DFT results

* InGaZnO4 (R3m) with Pb on 25% of the Ga sites (3.1×10²¹ cm⁻³), crystal with Ga and Zn in separate layers, periodic array of neutral dopants, at the undoped r2SCAN lattice, no spin-orbit coupling: HSE06 on r2SCAN geometries (remark: not checked against measurements; a negative gap means that bands overlap; its carriers are neither clearly free nor bound) energy separation of filled and empty bands in the doped crystal at the calculated k-points -0.491 eV
* 2H-MoS2 (P63/mmc) with Sn on 4.17% of the Mo sites (7.7×10²⁰ cm⁻³), bulk layered crystal, periodic array of neutral dopants, at the undoped r2SCAN+rVV10 lattice, site symmetry mm2, no spin-orbit coupling: HSE06 on r2SCAN+rVV10 geometries (remark: not checked against measurements; another form is close in energy, and other methods may prefer it) energy separation of filled and empty bands in the doped crystal at the calculated k-points 0.497 eV